Computed values

Q: What does r2SCAN on r2SCAN+rVV10 geometries give for a surface W atom (bonded to 10 W, and to C of the adsorbate; level with the adsorbate-free surface's top heavy atom; one of 2 alike) beside the adsorbed product of the step AlMe3 → AlMe2* + Me* on clean W(110) (at a coverage of 0.88/nm²) (remark: the product may have lower forms)?
A: The Bader effective charge of tungsten in the ground state is 0.19 e, the Bader charge on core-ionised W, counting the hole's positive charge is -0.39 e and the highest minus lowest initial-state W 4f7/2 core-level shift (CLS) among like atoms is 0.12 eV.